According to HSE06, Vac(Si)-mediated Al(Si) diffusion in 4H-silicon carbide in P63mc (path: the lowest for long-range travel within one plane, charge -1) (remark: a rival form or path lies close; the pair may not be bound; the supercell may bias an open shell's anisotropy; not checked against measurements) has a slope of migration energy vs. tensile biaxial strain in the (001) plane of -322 meV/%, a lowest (signed) strain coefficient of the migration energy among orientations, under uniaxial tension along [100] of -192 meV/% and an upper limit over orientations of the slope of hopping barrier versus tensile strain, uniaxial loading along [100] of -21 meV/%.

According to optB88-vdW//rev-vdW-DF2, the reaction Al(CH3)2(Cp)* → Al(CH3)(Cp)* + CH3* on Al-terminated RuAl(100) (remark: this method puts whole depositions too far uphill) has a ΔE_rxn (species adsorbed separately) of 0.14 eV.

At the r2SCAN molecular dynamics level, one impact of a neutral 25 eV Ar atom on a-SiO2 (free OH areal density 1.4 nm⁻²) (incident along the normal, on a line that passes 1.52 Å from O 3.6 Å below the top and 1.12 Å from O 6.3 Å below the top, slab at 0 K, depths below the host's highest atom, negative above it) (remark: the total energy wasn't well conserved; one trajectory, not a mean; a learned potential made the glass) shows a slab kinetic energy at 1.2 fs of 0.00 eV, a slab kinetic energy at 7.1 fs of 0.00 eV, a slab kinetic energy at 13 fs of 0.01 eV, a slab kinetic energy at 19 fs of 0.01 eV, a slab kinetic energy at 24.9 fs of 0.03 eV and a slab kinetic energy at 31 fs of 0.18 eV.

According to rev-vdW-DF2, CO adlayer on the Al-terminated Al3Ta (110) facet (surface cell area 1.4 nm²) (remark: not checked against measurements; at best metastable in rev-vdW-DF2) has an average E_ads at 13.6 adsorbates/nm², negative for exothermic adsorption of -0.62 eV.

According to PBE0-D3(BJ)/SMD//B3LYP-D4, the aqueous cleavage of the Si-C bond of Si(OH)3-CH2CH2SiH3 (a cluster model of SiC or SiCO) by HF2⁻ (3 further explicit waters, etchant at 1 mol/L, direct path with no adduct) (remark: this method missed its lab check; the change with temperature is unreliable) has a log10 of the pseudo-first-order Eyring rate constant per bond in s⁻¹ at 80 °C and 1 mol/L etchant of -12.8.

At the ωB97M-V//ωB97X-D3(BJ) level, the gas-phase dissociative electron attachment e⁻ + ReO2Me → ReO2 + CH3⁻ (remark: not checked against measurements) shows a minimum energy thermochemically required for the reaction at 0 K of 3.41 eV.

According to LAK + Landauer transport, the hcp Ru(0001) / D513 Ni2Al3(11-20) junction (stack given from the bottom upwards, 11:2 matched surface cells, coherency strain up to 2.3%, azimuthal misorientation 2° between successive crystals' close-packed rows) (remark: the same calculation in r2SCAN missed its lab check on sharp joins of pure metals; an idealized interface) has a resistance-area product of 2.54 fΩ m², a mean electron reflection probability for incidence from the lower Ru of 84.4 %, a mean electron reflection probability for incidence from the upper Ni2Al3 of 50.8 % and a G/A (Landauer) of 0.2664 ×10¹⁵ S/m².

According to RPBE, interstitial C at the coincidence interface of B20 CoSi(001) with O-terminated α-quartz SiO2(0001) (one solute per 1.54 nm² of interface, lattice-matched at 8:7 surface cells with a 0° twist, mismatch strain of 2.9% and 1.8% taken up by SiO2) (remark: the same calculation in r2SCAN missed its lab check; an idealized interface, with no sites tried inside the SiO2; the partner has distorted; the host has moments that may be an artifact; the interface was relaxed in a higher electronic state; the fracture surfaces are metastable; the conductor would break within itself first; the bare oxygen-rich face may have a lower form) has a ΔW_sep per solute atom (Rice-Wang), solute on the CoSi fracture surface, negative for embrittlement of 0.23 eV.